First-principles data

At the HSE06@PBE level, sphalerite zinc telluride shows a computed energy gap of 1.9 eV. As measured, it has a band gap of 2.26 eV (bulk).